Computed values

Formula  Symmetry  System  Functional  Remark  Result
Cs2AgRhF6  Fm-3m, #225  -  PBEsol  -  k at 193 nm 0.609
YFeI  P-3m1, #164  -  r2SCAN+D3(BJ)  -  net magnetic moment μ 0.4 μB/atom
NpCl3  P63/m, #176  uniaxially strained by +0.5% along [0001]  PBEsol  -  largest atomic spin magnetic moment 3.930 μB; strain-induced change in total energy 0.076 meV per atom; tension-positive uniaxial stress 0.210 GPa
V3S2Te4  P3m1, #156  ferromagnetically ordered  r2SCAN+rVV10  -  net magnetic moment μ 0.4 μB/atom
Ag2Ni  P-3m1, #164  -  WC  -  ΔEf 0.2 eV/atom
C14H10Br2  P21/c, #14  at p = 0.5 GPa  HSE06+D3  -  calculated band-gap energy 4.6 eV
CaMgC2N4  R-3m, #166  -  WC  -  conduction-band effective mass 0.81 m₀
Nb2RhCu3Al2  P3m1, #156  -  PET-OMat-S (machine-learned potential)  -  bulk modulus B 153 GPa
Na4WO5  I4  -  revTPSS  doubtful: it includes the strain energy of another functional's geometry  ΔEf -1.9 eV/atom
Mg2PdAl  P4/mmm, #123  uniaxial strain ∥ [100]: -3.6%, transverse dimensions constant  HSE06  -  calculated band-gap energy 0.0 eV
Ag2Pb3  P63/mmc, #194  -  LDA  -  density of electronic states g(E) within roughly 0.2 eV on either side of the Fermi level 0.464 states/eV per atom
TaMnSe5  P21/m, #11  -  PBEsol+DMFT  not the ground state  calculated band-gap energy 0.0 eV